Simulation summary

Compound, Space group, System, Method, Remark, Result, measured
tetragonal RhLaMgSi2, I-4m2, "(100) surface, slab thickness = 4.1 Å", r²SCAN+SOC, -, DOS within ~0.2 eV of E_F 0.626 states/eV per atom, -
tetragonal NiNb, P4/mmm, "(110) surface, slab thickness = 9.6 Å", HSE06, -, electron work function 4.02 eV, -
cubic InScMgCa, F-43m, "Zr on the Sc site, sublattice concentration 1/8", HSE06, -, DOS within ~0.4 eV of E_F 0.508 states/eV per atom, -
tetragonal Ag2KPSe4, I-42m, -, r²SCAN, -, a-axis lattice constant 6.969 Å; unit-cell parameter c 8.591 Å, -
orthorhombic MoWTaP3, Pmm2, "neutral W-on-Ta antisite defect (site 1 of 2), 48-atom host supercell, chemical potentials taken from the elemental phases", r²SCAN, -, ΔE_f 1.23 eV, -
ScZrZn2, Fm-3m, "(110) surface, 9.3 Å film", HSE06, -, DOS within ~0.2 eV of E_F 0.631 states/eV per atom, -
rhombohedral Pb3Mg2S3Se2, R-3m, -, r²SCAN, -, m_h* (harmonic average over directions) 0.265 m0, -
tetragonal Cu3AgPt, I4mm, "neutral H interstitial, 25-site supercell", r²SCAN+SOC, doubtful, DOS within ~0.4 eV of E_F 0.358 states/eV per atom, -
Sc3Ni2Ga, P4/mmm, -, PET-OMat-S (machine-learned potential), -, Hill shear modulus 45.02 GPa; VRH Young's modulus 116.7 GPa; c11 150.0 GPa; c12 64.29 GPa; c13 75.08 GPa; c33 130.2 GPa, -
monoclinic NbGaSrO5, C2/c, -, HSE06, -, density 5.015 g cm⁻³; avg. NN distance r_NN 1.950 Å; a-axis lattice constant 6.947 Å; unit-cell parameter b 9.234 Å; unit-cell parameter c 7.491 Å; β angle of the conventional unit cell 114.5 °, -
orthorhombic GaAl3Ge2O10, Pnn2, -, PBEsol, -, electron effective mass 0.37 m0, -
monoclinic Al2AuZr2, C2/m, "Cd on the Au site, sublattice concentration 1/6", r²SCAN, -, substitution energy E_sub 1.38 eV, -
SrCa5V4O14, Amm2, -, HSE06, doubtful: it includes the strain energy of another functional's geometry, mixing energy relative to Sr3V2O7 and Ca3V2O7 in the I4/mmm structure 7.528 meV/atom, -
monoclinic SnS2, C2/m, "P on the S site, sublattice concentration 1/24", HSE06+D3(BJ), -, computed maximum bandgap in the neighbourhood of the Fermi energy 1.988 eV; computed gap between the highest occupied and lowest unoccupied levels 1.988 eV; total magnetic moment per cell 1 μB; maximum local spin moment 0.558 μB, "undoped SnS2 (P-3m1): band gap 2.28 eV (single crystal, 300 K, indirect, XPS and IPES)"
orthorhombic AlInBSb3, Imm2, "(010) surface, slab thickness = 4.2 Å", r²SCAN, -, computed E_g (direct) 0.711 eV, -
monoclinic ordered Cd0.2Zn0.8Te, Cm, "neutral missing Zn atom (site 4 of 4), 30-atom host supercell, chemical potentials taken from the elemental phases", HSE06, doubtful: it includes the strain energy of another functional's geometry, ΔE_f 3.27 eV, -
orthorhombic CoPTe, Pmn21, "(100) surface, slab thickness = 5.4 Å", r²SCAN, -, avg. NN distance r_NN 2.247 Å; geometric slab thickness excluding atomic radii 4.166 Å; min. internuclear distance 2.113 Å, -
Hf3Zr2TaN6, P3m1, "neutral Ta-on-Hf antisite (site 3 of 3), 48-atom cell", optB88-vdW, -, DOS within ~0.4 eV of E_F 0.290 states/eV per atom, -
monoclinic Au9Ti, C2/m, -, PET-OMat-S (machine-learned potential), without LO-TO splitting, top zone-centre optical mode 188 cm-1, -
PtCu6, R-3, -, PBEsol, -, DOS within ~0.2 eV of E_F 0.314 states/eV per atom; Hill shear modulus 57.25 GPa; VRH Young's modulus 155.6 GPa; c11 284.6 GPa; c12 144.3 GPa; c13 122.8 GPa, -
monoclinic Co2Fe4Ti7, C2/m, -, SevenNet-0 (machine-learned potential), -, Hill shear modulus 30.72 GPa; VRH Young's modulus 85.52 GPa; max. Γ phonon freq. (computed cell) 293.9 cm-1; mixing energy relative to Ti7Co6 and Ti7Fe6 in the R-3m structure -9.493 meV/atom; Voigt-Reuss-Hill Poisson ratio ν_VRH 0.392; longitudinal acoustic velocity (polycrystalline average) 5.186 km/s, -
AlB2-type MoB2, -, "N on the B site, 2.78% N-doped", r²SCAN, -, DOS within ~0.4 eV of E_F 0.393 states/eV per atom, -
tetragonal ZnCoMn2, P4mm, -, MACE-MPA-0 (machine-learned potential), -, ΔE_f -0.01 eV/atom, -
tetragonal In5FeLa, P4/mmm, "Pb on the In site (12-fold site), sublattice concentration 1/20", r²SCAN+rVV10, not the ground state, DOS within ~0.4 eV of E_F 0.534 states/eV per atom; spin polarization near the Fermi level -18.91 %; total magnetic moment per cell 8.394 μB; maximum local spin moment 2.507 μB, -